[HSE06 (partly with r²SCAN force constants) + T-matrix and Boltzmann transport] wurtzite AlN (P63mc), Cr on Al's site, charge +1, 2 unpaired electrons, no free-carrier scattering, 1e20 defects/cm³, averaged over directions (remark: the same calculation in r2SCAN missed its lab check on dopants that give free carriers; leaves out scattering by the defect's spin or reorientation): LTC at room temperature with the defect modelled solely by its mass difference ΔM = 240 W/(m·K)
[DFT (LDA)] perovskite SrZrO3, (001) film at +1% biaxial strain, space group Pnma, pseudocubic axes a ≤ b, single domain at 0 K and fixed strain (remark: not checked against measurements): directionally averaged static relative permittivity ε_r = 34.9, through-thickness static relative permittivity = 33.1, static ε_r (E ∥ a) = 35.8, b-axis static dielectric constant = 35.8, static dielectric constant along c = 33.1
[HSE06-D3(BJ)//r²SCAN+rVV10] clean Si(001)-2×1, strained by +1.5% in its plane, neutral C atom on Si's site, cell area 2.44 nm² (remark: r2SCAN+rVV10 missed its lab check): segregation energy from the ninth atomic layer to the sixth atomic layer (negative if favourable) = -0.03 eV
[DFT-r2SCAN] amorphous In-Ga-Zn oxide (In:Ga:Zn = 1:3:2), O atom (bonded to 1 Ga and 2 Zn; 3.36 Å from the defect) at interstitial H (charge -1; as a hydroxyl; nearest metals Zn at 2.4 Å, Zn at 2.5 Å, Ga at 2.5 Å, Zn at 2.8 Å and In at 3.1 Å) (remark: not checked against measurements; a learned potential made the glass; metals trap two of the electrons, and in HSE06 such forms are almost never as stable as charge +1; includes a lasting rearrangement of the glass; without the cell's charged background, about 0.2 eV higher per unit of positive charge; with the core hole its sign may differ): ΔE_B(O 1s, initial state) with respect to the pristine-film O average = -0.20 eV, initial-state ΔBE(O 1s) vs. the same atom without the defect = -0.07 eV